crystal	symmetry	system	method	remark	result
Sc2Ga2As3N	I4/mmm	-	DFT-r2SCAN	-	volume 17.8 A^3/atom
Ag2Al2SeS3	C2	+3% biaxial strain in the (001) plane	HSE06@PBE	-	theoretical lowest direct band-gap energy E_dir 2.709 eV
TaPO5	C2/c	-	HSE06@PBE	doubtful: the k-points may have missed a band edge, or a crossing of bands	theoretical bandgap 5.57 eV
Li2HgSi2O6	R-3	-	MACE-MPA-0 (machine-learned potential)	without LO-TO splitting	highest optical phonon frequency at Γ 1006 cm^-1
Ge5Se4Te	C2/m	at 0.5 GPa	PET-OMat-S (machine-learned potential)	-	volume 23.4 A^3/atom
W2AlN	P63/mmc	-	DFT-r2SCAN	doubtful: it includes the strain energy of another functional's geometry	formation energy per atom -0.06 eV per atom
Fe2In	Cmmm	-	r²SCAN+rVV10	not the ground state	magnetic moment per atom 0.00 μ_B/atom
Ge3Si3N8	Pm	+1.6% biaxial strain in the (010) plane, other dimensions held	DFT-PBEsol	-	average nearest-neighbor distance ⟨d_NN⟩ 1.788 angstrom; minimum distance from Ge to its nearest neighbors 1.813 angstrom; maximum distance from Ge to its first-shell neighbors 1.877 angstrom
C14 HfFe2	P63/mmc	-	DFT-PBE	-	spin polarization ratio near the Fermi energy -8.34 %; largest local spin magnetic moment μ_spin 1.806 μ_B
LuReNiAl	F-43m	+1.2% biaxial strain in the (001) plane	DFT-PBEsol	-	density of states N(E) averaged over approximately E_F ± 0.2 eV 0.808 states/eV per atom; ΔE vs. the undeformed cell 2.245 meV atom⁻¹; ⟨σ_∥⟩ (tension positive) 1.987 GPa
TaNbCN	P4/mmm	+3% uniaxial strain along [001]	PET-OMAD-S (machine-learned potential)	-	volume 10.9 A^3/atom
Cs2Pb2Cl3Br3	Pmmm	-	DFT-PBEsol	without LO-TO splitting	highest optical phonon frequency at Γ 212 cm^-1